Ta2VO6 (P42/mnm)
functional: DFT (PBEsol)
remark: not the ground state
largest spin moment on one atom: 1.952 μB

MgCd2Zn5O8 (Pm), neutral Cd vacancy (V_Cd) (site 1 of 2), 32-atom supercell, referenced to the pure elements
functional: r2SCAN meta-GGA
formation energy: 4.97 eV